Calculated properties

According to TM, monoclinic Cs2ZrCl4Br2 (100) (C2/m) (12.8 Å film) has an electron affinity of 2.77 eV. According to DFT-r2SCAN, the (101) face of tetragonal barium indium telluride (BaIn2Te4) (P4/nbm) (8.1 Å film) has an electron affinity of 3.96 eV. At the r2SCAN+D3(BJ) level, a nanosheet of monoclinic VSCl (C2/m) (2 layers) shows an electron affinity of 5.14 eV. At the HLE16 level, the (10-10) face of trigonal rubidium plutonium chloride (Rb2PuCl6) (P-3m1) (12.5 Å film) shows an electron affinity of 7.27 eV. According to HSE06+D3, a nanosheet of trigonal lithium platinum bromide (Li2PtBr6) (P-31m) (3 layers) has an electron affinity of 4.86 eV. At the DFT-PBEsol level, a thin (100)-oriented layer of Tl2HSBr (about 12 Å thick (on the ordered crystal's own axes), with In for the outermost Tl) shows an electron affinity of 3.16 eV. At the DFT-HSE06 level, neutral tellurium on the sulfur site (next to 1 Sn and 2 Te) in a sheet of SnTeS4 (36-atom cell) (remark: doubtful) shows an electron affinity of 4.95 eV. At the DFT (LDA) level, a nanosheet of monoclinic manganese platinum selenide (MnPt2Se6) (C2/m) (2 layers) shows an electron affinity of 5.14 eV. At the DFT-r2SCAN level, a thin (100)-oriented layer of cesium bismuth fluoride (CsBi2F7) (about 7 Å thick (on the ordered crystal's own axes), with Cl for the outermost F) shows an electron affinity of 3.52 eV. According to HISS+SOC, orthorhombic Sr2CdPAs (100) (Cmc21) (8.7 Å film) has an electron affinity of 2.88 eV. According to BEEF-vdW, a nanosheet of rhombohedral ZnPS3 (R-3) (1 layer) has an electron affinity of 4.31 eV. At the AM05 level, a thin (110)-oriented layer of SnSe (stannous selenide) (about 8 Å thick) shows an electron affinity of 3.77 eV. According to HISS, the (100) surface of SnGeSSe (Pmmn) (8.0 Å film) has an electron affinity of 3.72 eV. At the DFT-r2SCAN level, rhombohedral Pb4CdS3Se2 (11-20) (R3m) (6.2 Å film) (remark: doubtful: the cell's symmetry or starting geometry may have kept it from a lower structure) shows an electron affinity of 3.99 eV. According to DFT (LDA), the (001) surface of KGaH2 (Cmcm) (9.0 Å film) has an electron affinity of 2.14 eV. According to DFT-HSE06, rhombohedral ordered Hg0.5Zn0.5O (11-20) (R-3m) (9.6 Å film) has an electron affinity of 3.75 eV.